Simulation summary

r²SCAN run on RhNi2V2 (space group C2/m) finished: mean atoms-in-molecules (AIM) basin volume for V = 9.9 Å³, mean atoms-in-molecules (AIM) basin volume for Ni = 12.3 Å³, mean atoms-in-molecules (AIM) basin volume for Rh = 16.6 Å³
r²SCAN run on ZnAuMgLa (space group F-43m) finished: PDOS(EF) of lanthanum 5d orbitals per eV per atom of La = 0.93, PDOS(EF) of lanthanum 4f orbitals per eV per atom of La = 0.095, PDOS(EF) of gold 5d orbitals per eV per atom of Au = 0.060, PDOS(EF) of zinc 3d orbitals per eV per atom of Zn = 0.008
r²SCAN run on AuBa2Ge3 (space group Fmmm) finished: reflectivity for light of wavelength 450 nm = 39 %, reflectivity for light of wavelength 550 nm = 43 %, reflectivity for light of wavelength 633 nm = 44 %, reflectivity for light of wavelength 650 nm = 44 %
HSE run on MnNiI6 (space group C2/m) finished: highest Mn on-site moment magnitude within atom-centered spheres = 4.19 μ_B, highest Ni on-site moment magnitude within atom-centered spheres = 1.51 μ_B, highest I on-site moment magnitude within atom-centered spheres = 0.13 μ_B
r²SCAN run on GaZn3Sc2 (space group Pmm2) finished: mean atoms-in-molecules (AIM) basin volume for Sc = 12.0 Å³, mean atoms-in-molecules (AIM) basin volume for Zn = 19.2 Å³, mean atoms-in-molecules (AIM) basin volume for Ga = 21.4 Å³
HSE run on CoMgGe2O6 (space group P-1) finished: highest Co on-site moment magnitude within atom-centered spheres = 2.62 μ_B
r²SCAN run on α'-Sr2SiO4 (space group Pnma) finished: electron effective mass = 0.45 m0
r²SCAN run on Ga4PtRh3Y2 (space group P-4m2) finished: color coordinate L* = 77, CIELAB a* = 1, CIELAB b* = -2, metric chroma C*ab = 2
r²SCAN run on Sn4Ag3MgSr2 (space group P-4m2) finished: color coordinate L* = 72, CIELAB a* = 3, CIELAB b* = -2, metric chroma C*ab = 3
r2SCAN+U run on NpFeZn2O6 (space group P-1) finished: closest Zn–O contact distance = 1.95 angstrom, closest Fe–O contact distance = 2.04 angstrom, closest Np–O contact distance = 2.05 angstrom
r²SCAN run on Pt8WV2 (space group C2/m) finished: vanadium electric field gradient (Vzz) = 1.72 ×10²¹ V/m², ηQ(V) = 0.92, magnitude of CQ(V) = 2.16 MHz, highest ν_NQR(V) = 0.421 MHz, tungsten electric field gradient (Vzz) = -2.47 ×10²¹ V/m², ηQ(W) = 0.02
r²SCAN run on Pt3PdRh2 (space group P4/mmm) finished: absorption cross section per unit volume of a small sphere in water from 400 to 700 nm = 9.1 μm²/μm³, absorption cross section per unit volume of a small sphere in water from 700 to 1350 nm = 1.6 μm²/μm³